DFT results

RbSbCl₃F (space group P1) by DFT-PBEsol → static dielectric constant κ 9
Rb2ScInBr6 (space group R-3) by DFT-PBEsol → static dielectric constant κ 13